Simulation summary

r²SCAN predicts that cubic Al2 C1 Mn3 (space group No. 213) has a magnetic moment of 0.0 μB/atom.
r²SCAN predicts that NiBe2 (space group P4/mmm) has a mass density of 5.03 g/cm^3, a cohesive energy E<sub>c</sub> of 4.39 eV atom⁻¹ and a density of states at the Fermi level of 0.238 per eV per atom.